formula; space group; case; theory; remark; result
F-covered Au(100) at a coverage of 8.9 F atoms/nm², starting from the clean surface; -; removal of one surface atom as AuF(g), 1.34 nm² cell; r2SCAN+rVV10; "not checked against measurements; a rebuilt layer, which a real surface needn't reach; an upper bound"; lowest removal energy found among the sites, with any ligands supplied by the surface 3.32 eV
C; Fd-3m; interstitial Ar, neutral, 1e20 defects/cm³; r2SCAN + T-matrix and Boltzmann transport; this method missed its lab check; lattice thermal conductivity at 300 K with defect scattering from force-constant changes only (defect mass neglected) 892 W m-1 K-1
ferroelectric orthorhombic HfO₂; -; yttrium dopant on a hafnium site adjacent to a tantalum dopant on a hafnium site (Y_Hf–Ta_Hf), charge -1, spin 1/2, about C1 symmetry, nucleus: Ta with 7 O at 1.95 to 2.29 Å, part of the defect and with the most spin; r2SCAN on HSE06 geometries; "transition-metal guests' couplings missed their lab check; the electron may be partly the host's own; the orbital term is left out, and may be large; the isotropic part lacks core polarization; in a test radical the isotropic part was over 25% off the all-electron value"; axial component b of the ¹⁸¹Ta hyperfine tensor (A∥ = A_iso + 2b) -63.2 MHz
amorphous GaZnO_x (Ga/Zn = 2/1); -; "Zn atom (with a share of the trapped electrons; neighbours O at 1.95, 1.98 and 2.03 Å; nearest metal Zn at 2.45 Å; 2.58 Å from the defect) at interstitial H (charge -1; as a hydroxyl; nearest metals Zn at 2.3 Å, Ga at 2.4 Å, Ga at 2.5 Å, Zn at 2.6 Å and Ga at 3.3 Å)"; r2SCAN ΔSCF; "not checked against measurements; a learned potential made the glass; it may ionize in a larger cell; metals trap two of the electrons; without the cell's charged background, about 0.2 eV higher per unit of positive charge"; ΔEB(Zn 2p) with respect to the pristine-film Zn average -0.92 eV
ZB GaAs; -; arsenic vacancy adjacent to a boron dopant on a gallium site (V_As–B_Ga), charge 0, spin 1/2, about Cs symmetry, nucleus: As with 4 Ga at 2.44 to 2.50 Å, 6.59 Å from the atom with the most spin, mean of 2 alike; DD-PBE0 on HSE06 geometries; "this charge is never the stable one; the isotropic part lacks core polarization"; "Fermi contact hyperfine constant of ⁷⁵As 53.4 MHz; ⁷⁵As anisotropic HFCC (A∥ − A_iso)/2 1.48 MHz"
otherwise clean silicon (001)-(2×1) surface; -; "reaction SiHCl2* → SiCl2* + H* (decomposition of an adsorbed fragment; the group's H moves to a surface Si atom that is three or more bonds from its site, and its Si atom bonds to a surface Si atom that is two bonds from its site) at the two atoms of one dimer (Si-SiHCl2 and Si-H), 2.36 nm² cell"; transition-state theory on RPBE//r2SCAN+rVV10; "r2SCAN+rVV10 missed its lab check on barriers; a lower path may exist; the reference surface relaxed to a lower form"; "lg(k/s⁻¹) at 400 °C 1.8; lg(k/s⁻¹) at 600 °C 4.3; lg(k/s⁻¹) at 800 °C 5.8; lg(k/s⁻¹) at 1000 °C 6.9"
C-type Sc₂O₃; -; hydrogen interstitial defect adjacent to a zirconium dopant on a scandium site (Hᵢ–Zr_Sc), charge 0, C1 symmetry, local vibrational mode: the highest of 3; RPBE at r2SCAN's lattice; -; harmonic mode frequency ω (80-site supercell, Brillouin zone sampled at one point) 1421 cm⁻¹
a regular Si-O bond near the interface of monoclinic HfO2(001) on amorphous SiO2; -; 0.6 Å into the amorphous SiO2 from interface 1, total charge 0, reaction: Si-O + a free H atom → Si• + H-O; r2SCAN+rVV10; "one path at one site in one model; the bonds that change differ from those named; not checked against measurements"; "forward activation energy 0.47 eV; reverse energy barrier 0.44 eV; reaction energy (negative = exothermic) 0.03 eV"
amorphous GaZnO_x (Ga/Zn = 5/1); -; "O atom (bonded to 2 Ga and 1 Zn; 3.18 Å from the defect) at an O vacancy holding one H (charge -1; as H on metal; the missing O was bonded to 2 Ga and 1 Zn; nearest metals Ga at 1.4 Å, Ga at 1.8 Å, Zn at 2.8 Å, Ga at 3.2 Å and Ga at 3.3 Å)"; HSE06 on r2SCAN geometries; "such values missed their lab check; a learned potential made the glass; metals trap two of the electrons"; ¹⁷O NMR quadrupolar coupling parameter C_Q 5.88 MHz
alpha-quartz SiO₂; P3₂21; tin dopant on a silicon site adjacent to a magnesium dopant on a silicon site (Sn_Si–Mg_Si), in its lowest form at each charge; HSE06 hybrid DFT; "the supercell may bias an open shell's anisotropy; not checked against measurements"; "rate of change of the formation energy with equibiaxial tensile strain in (001), charge -1, Fermi level at the top of the valence band -112 meV/%; minimum ∂E_form/∂ε over orientations, uniaxial tension along [100] with lateral relaxation, charge state -1, Fermi level at Ev -80 meV/%; formation energy change per unit tensile strain under [100] uniaxial stress, highest value over orientations, q = -1, EF at the valence band maximum -33 meV/%"
the reaction cyclo[CCH2CH2CHCHCHCH2CH]* + O* → cyclo[CCH2CH2CCHCH2CHCH]* + OH* on Ir(100); -; -; r2SCAN+rVV10//rev-vdW-DF2; the same calculation in rev-vdW-DF2 missed its lab check; activation barrier with respect to the separately adsorbed reactants 0.84 eV
B1 MgO; -; titanium dopant on a magnesium site adjacent to a gallium dopant on a magnesium site (Ti_Mg–Ga_Mg), charge -1, spin 1, about C2v symmetry, nucleus: Mg with 6 O at 2.10 to 2.15 Å, 2.87 Å from the atom with the most spin, mean of 4 alike; r2SCAN on HSE06 geometries; -; "e²qQ/h for ²⁵Mg 3.07 MHz; N↑ − N↓ in the atom's Voronoi cell 0.016 electrons"
amorphous InZnO_x (In/Zn = 1/1); -; "Zn atom (with a share of the trapped electrons; neighbours O at 1.91, 2.00 and 2.09 Å; nearest metal In at 2.51 Å; 3.61 Å from the defect) at interstitial H (charge -1; as a hydroxyl; nearest metals Zn at 2.5 Å, In at 2.6 Å, In at 2.8 Å, Zn at 2.8 Å and In at 3.5 Å)"; LAK ΔSCF on r2SCAN geometries; "not checked against measurements; a learned potential made the glass; it may ionize in a larger cell; metals trap two of the electrons, and in HSE06 such forms are almost never as stable as charge +1; includes a lasting rearrangement of the glass; without the cell's charged background, about 0.2 eV higher per unit of positive charge"; ΔEB(Zn 2p) with respect to the pristine-film Zn average -0.10 eV
perovskite SrTiO₃:Ca,Zr (1 Ca_Sr + 1 Zr_Ti per 8 f.u.); -; one quasi-random cell, stress-free, space group P1, pseudocubic axes a ≤ b ≤ c; r2SCAN+rVV10; "not checked against measurements; the perovskite cell's tilts and polarity may come from its cation order; omits the quantum motion that keeps real SrTiO3 non-polar; includes local shifts around the defects"; "avg. Ti polar shift ∥ a 0.062 Å; avg. Ti polar shift ∥ b 0.050 Å; mean Ti polar displacement ⟨uc⟩ 0.080 Å"
O/Ru(0001) at θ = 1/4 ML, hcp hollow sites, (2×2); -; "band of the umbrella of CH3 bonded to N (mixed with the antisymmetric deformation of CH3 bonded to N; 7 modes per cell) at the reacting site after the step Hf(NMe2)4 → Hf(NMe2)3* + NMe2*, 1.0 nm² cell"; r2SCAN+rVV10; "not checked against measurements; the product may have lower forms"; surface-normal component of the infrared intensity per cell 1.3 km/mol
the aqueous cleavage of the Si-O bond of Si(SiH3)3-OH (a cluster model of silicon) by water; -; 3 further explicit waters, in pure water, associative path; DLPNO-CCSD(T)/CBS//B3LYP-D4 plus ωB97M-V/SMD solvation; this method missed its lab check; "activation free energy at 25 °C (largest rise from the reactants or any earlier minimum) 115.7 kJ/mol; log10 k (Eyring, per bond, k in s⁻¹, 25 °C, pure water) -7.5"
HfC; Fm-3m; V_C–B complex; RPBE on rescaled r2SCAN geometries; not checked against measurements; "common logarithm of the vacancy content per matrix atom that puts half of the B in B–vacancy complexes at 100 °C -35.8; common logarithm of the vacancy content per matrix atom that puts half of the B in B–vacancy complexes at 400 °C -19.6; common logarithm of the vacancy content per matrix atom that puts half of the B in B–vacancy complexes at 800 °C -12.2"
non-crystalline In–Ga–Zn oxide with [In]:[Ga]:[Zn] = 1:3:2; -; O atom (neighbours Ga at 1.82 Å (which has 4 O), Zn at 2.04 Å (5 O), In at 2.11 Å (6 O)), defect-free, quenched sample 5, 1 eV broadening, energy scale calibrated to ZnO's measured peak; r2SCAN with half a core hole; "not checked against measurements; a learned potential made the glass"; "O K-edge absorption cross section at the 1st of 4 peaks 0.84 Mb; X-ray absorption cross-section σ at the 2nd of 4 O K-edge peaks 1.15 Mb; O K-edge absorption cross section at the 3rd of 4 peaks 0.47 Mb; photoabsorption cross-section σ at O K-edge peak 4 of 4 0.50 Mb"
gaseous (SiCl3)2O; -; name: hexachlorodisiloxane; CCSD(T)//ωB97X-D3(BJ); not checked against measurements; anion VDE 2.99 eV
non-crystalline In–Ga–Zn oxide with [In]:[Ga]:[Zn] = 1:2:1; -; "O atom (bonded to 2 Ga and 1 Zn; 3.68 Å from the defect) at an O vacancy holding two H (charge +2; as one H on metal and a hydroxyl; the missing O was bonded to 1 In, 1 Ga and 1 Zn; nearest metals Zn at 1.9 Å, Ga at 2.1 Å, In at 2.9 Å, Ga at 3.3 Å and Ga at 3.3 Å)"; HSE06 on r2SCAN geometries; "such values missed their lab check; a learned potential made the glass"; ¹⁷O NMR quadrupolar coupling parameter C_Q 5.75 MHz
β-Si₃N₄(0001) at surface densities of 6.0 Cl nm⁻² and 6.0 NH nm⁻²; -; etch step (*N)2(*NH)SiCl + HCl(g) + H2O(g) → (*N)2SiCl2···*NH2 + H2O(g) (HCl adding across the Si-N back bond (to *NH), with H2O as the proton's relay), 1.50 nm² cell; rev-vdW-DF2//r2SCAN+rVV10; "not checked against measurements; the by-product is still bonded"; "ΔE (separated reactants → adsorbed products) 1.38 eV; desorption energy of the gas-phase product 0.27 eV"
amorphous GeSe network; -; reaction Ge-Ge + HF → Ge-F + H-Ge of one molecule with one Ge-Ge bond, mean over 3 typical bonds; r2SCAN+rVV10; "this method missed its lab check on reaction energies; a learned potential made the glass; many such bonds gave no path"; reaction energy ΔE referenced to the isolated molecule and the bare glass, negative if favorable 0.25 eV
gaseous triazole; -; name: 1,2,4-triazole; binary-encounter-Bethe (BEB) theory on G0W0 levels//ωB97X-D3(BJ); not checked against measurements; "k_ion (Maxwellian electrons, kBT = 2 eV) 2e-16 m³/s; k_ion (Maxwellian electrons, kBT = 3 eV) 1.7e-15 m³/s; k_ion (Maxwellian electrons, kBT = 5 eV) 1.2e-14 m³/s; k_ion (Maxwellian electrons, kBT = 10 eV) 6.3e-14 m³/s"
hydroxylated rutile SnO2(110), with 4.7 terminal OH and 4.7 bridging OH per nm²; -; "surface Sn atom (bonded to 5 O, and to O of the adsorbate; 1.9 Å below the adsorbate-free surface's top heavy atom) beside the adsorbed product of the step OH* + HCOOH → O2CH* + H2O, coverage 0.78 per nm²"; HSE06 ΔSCF on r2SCAN+rVV10 geometries; "its lab check passed, but had no case like this; its calibration, in a metal, may not carry over; the product may have lower forms"; Sn 3d5/2 binding energy (referenced to the vacuum level of the adsorbate-free surface, calibrated to one measured line) 492.56 eV
Ru₂Al₃; I4/mmm; vacancy-mediated migration of nickel, on Ru's site, paired with a vacancy of Ru; RPBE on r2SCAN geometries; not checked against measurements; vacancy–solute binding energy, positive for attraction 0.21 eV
amorphous phase of InGaZnO₄ (3 K/ps quench); -; "O atom (bonded to 1 In, 1 Ga and 2 Zn; 3.03 Å from the defect) at an O vacancy with one H 2.2 Å away (charge -1; as H on metal; the missing O was bonded to 2 Ga and 1 Zn; the metals nearest to the vacant site are Ga at 1.6 Å, Ga at 1.6 Å, Zn at 2.1 Å, Ga at 3.2 Å and Zn at 3.4 Å)"; HSE06 on r2SCAN geometries; "such values missed their lab check; a learned potential made the glass; metals trap two of the electrons, and in HSE06 such forms are almost never as stable as charge +1"; ¹⁷O NMR quadrupolar coupling parameter C_Q 2.32 MHz
CuAu-ordered Ga₀.₅Al₀.₅As; P-4m2; niobium dopant on a gallium site (Nb_Ga), an ordered alloy; r2SCAN with HSE06 band edges; such peaks were too low in GaN; luminescence band maximum for radiative capture of an electron by the defect with charge +1 1.16 eV
Ca-doped polar orthorhombic ZrO₂ (Pca2₁) with Ca on 6.25% of cation sites and charge-compensating vacancies on 3.12% of O sites; -; clamped to the polar phase's (111) plane at 0% biaxial strain, in its own lowest orientation, one quasi-random Zr30Ca2O62 cell; HSE06 on r2SCAN+rVV10 geometries; "not checked against measurements; the best-oriented polar phase is strongly distorted"; calculated E_gap (counting any defect levels) 5.3 eV
gaseous Nb(OH)3; -; name: trihydroxoniobium; G0W0@ωB97X-D3(BJ)//ωB97X-D3(BJ); "not checked against measurements; a ground state's spin is unsure"; "binding energy of occupied level 1, counted from the highest, with levels of like energy grouped 6.1 eV; binding energy of occupied level 2, counted from the highest, with levels of like energy grouped 12.0 eV; binding energy of occupied level 3, counted from the highest, with levels of like energy grouped 12.6 eV; binding energy of occupied level 4, counted from the highest, with levels of like energy grouped 17.2 eV; binding energy of occupied level 5, counted from the highest, with levels of like energy grouped 17.8 eV; binding energy of occupied level 6, counted from the highest, with levels of like energy grouped 30.3 eV"
Y-doped polar orthorhombic Hf₀.₂₅Zr₀.₇₅O₂ (Pca2₁) with Y on 6.25% of cation sites and charge-compensating vacancies on 1.56% of O sites; -; stress-free, one quasi-random Zr23Hf7Y2O63 cell, single domain, axis 1 the long one and 3 along the polarization as counted from fluorite; r2SCAN+rVV10; not checked against measurements; "C44 84 GPa; C55 80 GPa; C66 115 GPa"
ligand redistribution MoO₂I₂(g) + SiCl₄(g) → MoO₂ClI(g) + SiCl₃I(g); -; -; CCSD(T)//ωB97X-D3(BJ); not checked against measurements; ΔH of reaction at 298 K 26.1 kJ/mol
surface reaction Ni(CH₂CHCH₂)₂* → Ni(CH₂CHCH₂)(CH₂CHCH)* + H* on silicon-terminated NiSi₂(111) precovered with 5.2 CH₂CHCH₂/nm²; -; 1.15 nm² cell; optB88-vdW//rev-vdW-DF2; "the same calculation in rev-vdW-DF2 missed its lab check on clean surfaces' barriers; the layer has a lower arrangement that the search missed; the layer rearranges into a higher form than its reference, and a lower one may exist; the search may have missed a lower arrangement of the layer; it binds differently on the clean surface"; ΔΔE_TS (covered − clean, each vs. gas phase) 2.69 eV